Within DFT (r2SCAN), intergranular diffusion of Ti along the Σ5 (210)[001] symmetrical tilt boundary in fcc Ir (remark: this method missed its lab check) is found to have a relative energy of substitutional Ti, referenced to the most stable Ti state there of 0.00 eV, a ΔE(Ti_Ir–V_Ir) vs. the lowest-energy Ti configuration there of 1.28 eV and a ΔE_int for Ti (interstitial or interstitialcy, relative to the most stable Ti state there) of 1.74 eV.